orthorhombic Mg₂Hg₂Te₃Se (No. 42)
functional: r²SCAN
m_e*: 0.10 m₀

tetragonal In₅P₃As₂ (No. 119)
functional: TASK
m_e*: 0.08 m₀